Calculated properties

MACE-MPA-0 (machine-learned potential) run on La6O6SeS2 (P-31m, #162) (remark: without LO-TO splitting) finished: highest phonon wavenumber at q = 0 (without LO–TO splitting) = 411 cm⁻¹
PBEsol+SOC run on Pt6GaGe (I-42m, #121) finished: calculated energy gap = 0.0 eV
LDA run on Mo3Ir2 (P4/mmm, #123) (remark: doubtful: it includes the strain energy of another functional's geometry) finished: ΔEf = -0.2 eV per atom
r2SCAN+rVV10 run on C7H5Br2NO2 (P-1, #2), -1% axial strain in the [010] direction finished: direction-averaged hole mass mh (harmonic mean) = 2.638 m0, elastic strain energy = 0.142 meV per atom, uniaxial stress σ (positive in tension) = -0.380 GPa
B3PW91 run on K2TeBrCl5 (I4mm, #107) finished: calculated energy gap = 3.4 eV
DD-r2SCANH run on LiHfCoGe (F-43m, #216), with the lattice vectors of LiHfIrGe finished: calculated energy gap = 1.4 eV
HSE06 run on LaIr2In2 (I4/mmm) finished: ΔEf = -0.4 eV per atom
PET-OMat-S (machine-learned potential) run on V6Ru7 (R-3m, #166), +1.5% axial strain in the [0001] direction finished: elastic strain energy = 1.753 meV per atom, uniaxial stress σ (positive in tension) = 2.950 GPa
PBEsol run on UIr2Ge2 (I4/mmm, #139) (remark: not the ground state; without LO-TO splitting) finished: highest phonon wavenumber at q = 0 (without LO–TO splitting) = 299 cm⁻¹
MACE-MPA-0 (machine-learned potential) run on Rb4Al5In (Imm2, #44) finished: cell volume per atom = 33 A^3/atom
r2SCAN run on Sn3Bi6SbAs2 (C2/m, #12) finished: cell length a = 7.689 Å, length of lattice vector b = 13.14 Å, lattice parameter c = 7.538 Å, D_calc = 8.685 g/cm3, mean distance to the closest neighbouring atom = 3.057 Å, β angle of the conventional unit cell = 109.1 degrees
HSE06 run on VTi3S4Te4 (P3m1, #156) finished: magnetization M = 0.1 μB per atom